DFT results

We ran r²SCAN+rVV10 on tetragonal P42/nmc ZrO2 with Ti substituting 12.5% of the cations (coherent with the (111) plane of the polar phase at 0% biaxial strain, in its own most stable orientation, one SQS supercell (Zr28Ti4O64)) (remark: the tetragonal cell is distorted, and is tetragonal only on average) and found that its mean Bader charge of Ti is 2.34 e, its mean Bader charge of Zr is 2.70 e and its mean Bader charge of O is -1.33 e.
When tetragonal P42/nmc HfO2 with Ti substituting 12.5% of the cations (coherent with the (001) plane of the polar phase at -2% biaxial strain, in its own most stable orientation, one SQS supercell (Hf28Ti4O64)) is calculated with r²SCAN+rVV10 (remark: the tetragonal cell is distorted, and is tetragonal only on average), the mean Bader charge of Ti is 2.34 e, the mean Bader charge of Hf is 2.73 e and the mean Bader charge of O is -1.34 e.
We ran r²SCAN+rVV10 on polar orthorhombic (Pca21) HfO2 with Ti on 6.25% of the cation sites (film orientation (001), -3% biaxial strain, Hf30Ti2O64 simulation cell, one quasi-random structure) and found that its mean Bader charge of Ti is 2.36 e, its mean Bader charge of Hf is 2.72 e and its mean Bader charge of O is -1.35 e.
We ran r²SCAN+rVV10 on tetragonal (P42/nmc) Hf0.5Zr0.5O2 with Ti on 6.25% of the cation sites (clamped to the polar phase's (111) plane at -3% biaxial strain, in its own lowest orientation, one quasi-random Hf15Zr15Ti2O64 cell) (remark: the tetragonal cell is distorted, and is tetragonal only on average) and found that its mean Bader charge of Ti is 2.35 e, its mean Bader charge of Hf is 2.72 e, its mean Bader charge of Zr is 2.68 e and its mean Bader charge of O is -1.34 e.
When Pbcn-phase HfO2 with Ti substituting 9.38% of the cations (unstressed, disorder represented by a single Hf29Ti3O64 quasirandom cell) is calculated with r²SCAN+rVV10, the mean Bader charge of Ti is 2.38 e, the mean Bader charge of Hf is 2.74 e and the mean Bader charge of O is -1.35 e.